Calculated properties

When a surface Ru atom (bonded to 9 Ru, and to N of the adsorbate; level with the adsorbate-free surface's top heavy atom; one of 2 alike) beside the adsorbed product of the step SiMe3(NMe2) → SiMe3* + NMe2* on bare Ru(0001) (coverage 0.99 per nm²) is calculated with r²SCAN+rVV10 (remark: the product may have lower forms), the shortest bond length Ru-Ru is 2.56 Å, the longest bond length Ru-Ru is 2.77 Å and the bond length Ru-N (to the adsorbate) is 2.15 Å.